Calculated properties

* FeH2⁻(g) → FeH(g) + H⁻(g): ωB97M-V//ωB97X-D3(BJ) (remark: not checked against measurements) ΔE of dissociation at 0 K 3.04 eV
* the gas-phase dissociative electron attachment e⁻ + iPrCpH → C8H11 (SMILES C[C](C)C1=CC=CC1) + H⁻, parent molecule: 1-isopropylcyclopentadiene: ωB97M-V//ωB97X-D3(BJ) (remark: not checked against measurements) thermochemical threshold Eth(0 K) 2.48 eV
* diamond cubic Si, substitutional nitrogen dopant, lowest-energy configuration for each charge state: DD-r2SCAN triply degenerate eigenvalue of the elastic dipole tensor (q = +1, EF = Ev, > 0 for dilatation of the crystal) -15.9 eV
* amorphous multicomponent oxide with In, Ga and Zn cations in a mole ratio of 5:1:6, O atom (neighbours Zn at 1.96 Å (which has 4 O), In at 2.02 Å (4 O), In at 2.12 Å (5 O)), quenched structure 3, no defects, broadening of 1 eV, energy axis shifted so the ZnO peak matches experiment: r2SCAN with half a core hole (remark: such values missed their lab check; a learned potential made the glass) position of the 5th of 5 absorption peaks at the O K edge 546.2 eV
* one W adatom on freestanding monolayer h-BN with a single V_B, in-plane lattice expanded by 6% biaxially, as adsorbed, periodic sheet model with 71 atoms: HSE06+rVV10 on r2SCAN+rVV10 geometries highest occupied molecular orbital (HOMO) energy with respect to the vacuum on the atom's side of the sheet -4.59 eV, lowest unoccupied level relative to vacuum on the atom side -1.99 eV
* In adatom on free-standing O-doped 1H-WSe2 monolayer (one upper-face Se replaced by O): rev-vdW-DF2 on r2SCAN+rVV10 geometries (remark: not checked against measurements) penetration barrier from above, relative to the landing site 5.83 eV, permeation barrier through the sheet from the lower side, relative to the adsorption site where the atom lands 5.39 eV
* the gas-phase reaction [BH2(vinyl)]2 → 2 BH2(vinyl): a collision-limit estimate on r2SCAN-D4//PBE0-D3(BJ) (remark: not checked against measurements) log10 of the upper-bound first-order rate constant (s⁻¹) in the high-pressure limit at 200 °C 4.2, log10 of the upper-bound first-order rate constant (s⁻¹) in the high-pressure limit at 300 °C 6.9, log10 of the upper-bound first-order rate constant (s⁻¹) in the high-pressure limit at 400 °C 8.8
* θ-TaN in P-6m2, B migration by the interstitial mechanism, path: the lowest for long-range travel within one plane: RPBE (remark: a rival form or path lies close; not checked against measurements) ΔVm (> 0 if the migration barrier rises under compression) -3.0 Å^3, ∂Em/∂ε_biax in the (001) plane, tensile strain positive 134 meV/%, (∂Em/∂ε)_min over orientations, uniaxial stress along [100], tension positive -44 meV/%, upper limit over orientations of the slope of hopping barrier versus tensile strain, uniaxial loading along [100] 224 meV/%